DFT results

* hydroxylated (101) face of α-cristobalite SiO2 with 4.9 OH nm⁻² present as single silanols, band of the bend of OH bonded to Si (the highest in wavenumber of 3 such; one mode per cell) at the reacting site before the step Hf-O-H* + TiCl4 → Hf-O-TiCl3* + HCl (earlier: HfCl4 binds at O-H and loses Cl as HCl, then H2O replaces the grafted group's Cl with OH, releasing HCl (three times)), 1.6 nm² surface cell: rev-vdW-DF2 (remark: such values missed their lab check in r2SCAN+rVV10) harmonic wavenumber 1074 cm-1